crystal; system; method; remark; result
AlN, layered hexagonal, buckling suppressed by constraint, Gd dopant on 8.33% of cation sites; zero stress, one Al44Gd4N48 special quasirandom structure (SQS); LDA; not checked against measurements; "a lattice parameter 3.338 Å; unit-cell dimension along the c axis 4.221 Å"
non-crystalline In–Ga–Zn oxide with [In]:[Ga]:[Zn] = 2:2:1; "O atom (bonded to 2 In, 1 Ga and 1 Zn; 2.85 Å from the defect) at interstitial H (charge -1; as H on metal; nearest metals Ga at 1.8 Å, In at 2.0 Å, In at 2.7 Å, In at 3.0 Å and Ga at 3.0 Å)"; r2SCAN; "such values missed their lab check; a learned potential made the glass; usually not the lowest form at this charge"; "C_Q(¹⁷O) 4.04 MHz; electric field gradient asymmetry parameter 0.29"
amorphous form of InGaZnO4; "O atom (bonded to 1 In, 1 Ga and 2 Zn; 3.30 Å from the defect) at an O vacancy (charge +2; the missing O was bonded to 1 In and 2 Zn; nearest metals In at 2.2 Å, Zn at 2.4 Å, Zn at 2.5 Å, Ga at 2.7 Å and Ga at 2.8 Å)"; r2SCAN; "such values missed their lab check; a learned potential made the glass"; "C_Q(¹⁷O) -2.10 MHz; electric field gradient asymmetry parameter 0.37"
bare alpha-Al2O3 (0001); "surface Al atom (bonded to 3 O, and to I of the adsorbate; 0.3 Å above the adsorbate-free surface's top heavy atom) beside intact adsorbed SiH2I2, surface concentration Γ = 0.73 nm⁻²"; r²SCAN ΔSCF on r²SCAN+rVV10 geometries; "its lab check passed, but had no case like this; at best metastable, as a reacted form is lower"; "EB(Al 2p3/2) − EB(substrate Al 2p3/2) 0.14 eV; initial-state component of the Al 2p3/2 binding energy shift with respect to the substrate line 0.03 eV; final-state (screening) contribution to the Al 2p3/2 binding energy shift from the substrate line 0.11 eV"
trimethyl(pyrrolidino)silane adsorbed on Si(100)-(2×1), with one OH and one H on each dimer, and every OH on the same side of the row; molecular adsorption, coverage 0.85 nm⁻²; r²SCAN+rVV10; -; "adsorbate net charge from Bader analysis 0.09 e; VL shift upon adsorption -0.56 eV"
electron-impact fragmentation of InHF gas into the cation InH⁺ and the atomic anion F⁻; -; ωB97M-V//ωB97X-D3(BJ); not checked against measurements; Eth (thermochemical, 0 K) 8.27 eV
wurtzite AlN with Ge replacing Al at the 180° domain wall on (21-30); IDB* structure, kink-kink separation 2.5 cells, kink-mediated wall motion using the existing kinks, defect charge state q = +1, areal density 1/(82 Å²) on the wall; r²SCAN+rVV10; "not checked against measurements; uncorrected for its images' field, which can attract the wall"; "energy of attraction between the defect and the domain wall (negative if they repel) 0.005 eV; energy difference between the two domains (absolute value) 0.000 eV"
reaction Rh(MeCp)(chd)* + H* → Rh(chd)* + MeCpH* on Rh(111); MeCpH: 1-methylcyclopentadiene, chd: 1,3-cyclohexadiene; r²SCAN+rVV10//rev-vdW-DF2; "the same calculation in rev-vdW-DF2 missed its lab check; the saddle is only one stage's, and another may be higher; DFT didn't follow the whole path; the saddle is mainly another motion than the bond's breaking; the slab's lower magnetic state isn't used"; energy barrier measured from the isolated adsorbed reactants 0.99 eV